Calculated properties

At the DFT (PBEsol) level, InAlB2P4 (space group Pm) shows a theoretical energy band gap of 0.00 eV.

As measured, CaCuO2 (P4/mmm) has a band gap of 1.5 eV. According to r2SCAN+rVV10, CaCuO2 (space group P4/mmm) has a theoretical energy band gap of 0.00 eV.